Computed values

- orthorhombic Cm2WN4 (Fddd): r²SCAN me* 0.40 mₑ
- orthorhombic PdTiGe (Pnma): r²SCAN average volume of titanium atoms by Bader partitioning 10.8 Å3, average volume of palladium atoms by Bader partitioning 18.0 Å3, average volume of germanium atoms by Bader partitioning 17.5 Å3
- NpZn3P3 (P63/mmc): r²SCAN Drude plasma frequency 1.44 eV, root-mean-square Fermi velocity 4.79 ×10⁵ m/s, ρλ 118 ×10⁻¹⁶ Ω m², minimum plasma frequency 0.48 eV, ħω_p (max) 1.73 eV, product of bulk resistivity and mean free path (ρ0λ) along the optimal axis 82.3 ×10⁻¹⁶ Ω m²
- orthorhombic PdRhYLa (Amm2): r²SCAN shortest La–Rh bond length 2.71 Å, shortest Rh–Pd bond length 2.95 Å, shortest Y–Pd bond length 2.97 Å
- monoclinic Cu6PtPd5 (C2/m): r²SCAN ε1 at 633 nm -11, imaginary part of the dielectric function at 633 nm 18
- monoclinic Au2NiZnO6 (C2/c): r2SCAN+U magnetization M 0.0 μB per atom
- cubic VSnCs2Br6 (Fm-3m): r2SCAN+U+rVV10 shifted to the HSE06 gap refractive index n (λ → ∞) 1.99, optical dielectric constant 3.96, index of refraction n for 589 nm light 2.08, Abbe number 15, absorption threshold for vertical transitions at α = 1 μm⁻¹ 3.38 eV, theoretical excess of the optical onset over the energy gap 0.10 eV
- tetragonal Ga6NbZr (P4/mmm): r²SCAN D(EF) 0.17 per eV per atom
- monoclinic Ga2Ni4Sr3 (C2/m): r²SCAN elastic modulus c46 9.0 GPa
- Y4Ir3Au (P4/mmm): r²SCAN average volume of yttrium atoms by Bader partitioning 14.1 Å3, average volume of iridium atoms by Bader partitioning 27.6 Å3, average volume of gold atoms by Bader partitioning 26.2 Å3
- monoclinic Ga5Mg7 (C2/m): r²SCAN Drude plasma frequency 6.25 eV, root-mean-square Fermi velocity 9.15 ×10⁵ m/s, ρλ 12.4 ×10⁻¹⁶ Ω m², minimum plasma frequency 5.84 eV, ħω_p (max) 6.55 eV, product of bulk resistivity and mean free path (ρ0λ) along the optimal axis 11.6 ×10⁻¹⁶ Ω m²
- MgGa8 (I4/mmm): r²SCAN CIELAB lightness L* 97, CIE a* 0.00, b* 0.00, CIE 1976 a,b chroma 0.00